DFT results

The (10-11) surface of BaBi2O6 (space group P-31m) (11.1 Å film) was studied in DFT-r2SCAN, where its electron affinity χ equals 5.46 eV.